First-principles data

## cubic-phase TaN (100) surface, bare before adsorption, with 10.4 × 10¹⁴ O atoms/cm² adsorbed, 0.77 nm² supercell
r2SCAN+rVV10 results
remark: a rebuilt layer, which a real surface needn't reach; r2SCAN+rVV10's magnetism here may be an artefact; the slab may be too thin; the starting surface has a lower form
mean Bader charge (added O bonded to 2 Ta): -1.17 e
mean O-Ta bond length (added O bonded to 2 Ta): 1.953 Å

## initially bare Ru(0001), after adsorbing 7.9 F per nm², 0.76 nm² cell
r2SCAN+rVV10 results
mean Bader charge (added F bonded to 3 Ru, in an fcc hollow): -0.63 e
mean F-Ru bond length (added F bonded to 3 Ru, in an fcc hollow): 2.236 Å

## initially bare (10-10) surface of wurtzite ZnO, with 8.9 nm⁻² O each replaced by 2 F, 1.34 nm² supercell
r2SCAN+rVV10 results
mean Bader charge (added F bonded to 4 Zn, with at least one of those over 0.6 Å above it): -0.79 e
mean F-Zn bond length (added F bonded to 4 Zn, with at least one of those over 0.6 Å above it): 2.187 Å

## initially unpassivated palladium (111) surface with hydrogen adsorbed to an areal density of 5.1 atoms/nm², 0.79 nm² supercell
r2SCAN+rVV10 results
remark: its electronic state is in doubt; r2SCAN+rVV10's magnetism here may be an artefact
mean Bader charge (added H bonded to 3 Pd, in an fcc hollow): -0.11 e
mean H-Pd bond length (added H bonded to 3 Pd, in an fcc hollow): 1.794 Å